DFT results

We ran GW (G0W0 from r2SCAN) on Bi4GeTe7 (P-3m1, No. 164) and found that its calculated bandgap energy is 1.0 eV. Experimentally, it has a band gap of 0.21 eV (electrical resistivity). When Ac2PbSi2S8 (Cc, No. 9) is calculated with r2SCAN+rVV10, the avg. Bader charge (Pb) is 1.18 e, the avg. Bader charge (Ac) is 2.13 e, the avg. Bader charge (Si) is 2.70 e and the avg. Bader charge (S) is -1.36 e.